Calculated properties

compound, symmetry, method, result
monoclinic Y6ZnSe5, No. 12, PET-MAD-S 1.6 (machine-learned potential), G_VRH 38.02 GPa; Young's modulus (Voigt–Reuss–Hill average) 96.54 GPa; Hill-averaged Poisson ratio 0.270; longitudinal wave velocity of the polycrystalline aggregate 4.635 km/s; vt (polycrystal) 2.603 km/s; elastic-constant Debye temperature TD 296.9 K
rhombohedral RhCo3Pt, No. 160, MACE-MPA-0 (machine-learned potential), G_VRH 95.46 GPa; Young's modulus (Voigt–Reuss–Hill average) 248.9 GPa; elastic tensor component C11 395.8 GPa; elastic tensor component C12 153.6 GPa; elastic tensor component C13 118.3 GPa; elastic tensor component C33 342.3 GPa
orthorhombic Ag2Cu2Pd, No. 38, SevenNet-0 (machine-learned potential), G_VRH 30.89 GPa; Young's modulus (Voigt–Reuss–Hill average) 85.38 GPa; highest Γ-point phonon frequency of the simulation cell 202.4 cm^-1; excess enthalpy over a mechanical mixture of I4/mmm Ag2Cu3 and I4/mmm Ag2Pd3 -49.70 meV per atom; Hill-averaged Poisson ratio 0.382; longitudinal wave velocity of the polycrystalline aggregate 4.031 km/s
La2CoAuC, P4/mmm, PET-OMat-S (machine-learned potential), G_VRH 34.51 GPa; Young's modulus (Voigt–Reuss–Hill average) 91.82 GPa; elastic tensor component C11 154.8 GPa; elastic tensor component C12 50.33 GPa; elastic tensor component C13 41.35 GPa; elastic tensor component C33 249.0 GPa
monoclinic LaBrI2, No. 11, DFT-PBEsol, G_VRH 14.39 GPa; Young's modulus (Voigt–Reuss–Hill average) 36.69 GPa; Hill-averaged Poisson ratio 0.275; longitudinal wave velocity of the polycrystalline aggregate 2.877 km/s; vt (polycrystal) 1.603 km/s
monoclinic AuAlSe2, No. 12, DFT-PBEsol, G_VRH 20.55 GPa; Young's modulus (Voigt–Reuss–Hill average) 55.97 GPa; Hill-averaged Poisson ratio 0.362; longitudinal wave velocity of the polycrystalline aggregate 3.675 km/s; vt (polycrystal) 1.710 km/s; elastic-constant Debye temperature TD 202.9 K
rhombohedral IrRh2Ni2Al5, No. 160, MACE-MPA-0 (machine-learned potential), G_VRH 72.25 GPa; Young's modulus (Voigt–Reuss–Hill average) 192.8 GPa; elastic tensor component C11 321.2 GPa; elastic tensor component C12 138.6 GPa; elastic tensor component C13 120.2 GPa; elastic tensor component C33 347.4 GPa
trigonal Ca2MgO3, No. 164, rigid-ion Morse (force field), G_VRH 63.54 GPa; Young's modulus (Voigt–Reuss–Hill average) 164.0 GPa; elastic tensor component C11 193.5 GPa; elastic tensor component C12 96.61 GPa; elastic tensor component C13 93.13 GPa; elastic tensor component C33 223.0 GPa